crystal, symmetry, method, result
CsSiHTeSe, Cm, r²SCAN+rVV10 shifted to the HSE06 gap, theoretical onset above band gap 0.17 eV; onset of direct absorption at 10 per μm 3.76 eV; direct absorption at 589 nm 1.8 per μm; efficiency of an ideal solar cell 0.5 μm thick by direct absorption 17.2 %
Y2GaAlGe, Pmmn, r²SCAN, volume 23 Å³/atom
NbMnCoPt, Pmmm, r²SCAN, "sizes of spin moments (with spin-orbit coupling, Nb) 0.73 μB; sizes of spin moments (with spin-orbit coupling, Mn) 3.14 μB; sizes of spin moments (with spin-orbit coupling, Co) 0.93 μB; net spin moment (with spin-orbit coupling) 2.90 μB per formula unit"
CsPb2MnBr8, P-1, HSE06, theoretical band gap 0.0 eV